Simulation summary

Sc4SiGe3O14 (space group R-3m, no. 166) / PBEsol (remark: doubtful: the cell and its end members may not have kept one structure) / enthalpy of mixing ΔH_mix from the Fd-3m end members Sc2Si2O7 and Sc2Ge2O7 1.826 meV per atom